Simulation summary

compound & symmetry & case & theory & strain energy (at 19.2% shear strain) [meV/atom] & strain energy (at 21% shear strain) [meV/atom] & strain energy (at 24.5% shear strain) [meV/atom] \\
\hline
ZrAl$_3$ & I4/mmm & D0₂₃, shear on the (001) plane in the [110] direction, remaining stress components relaxed to zero & r2SCAN & 162.5 & 187.3 & 232.9 \\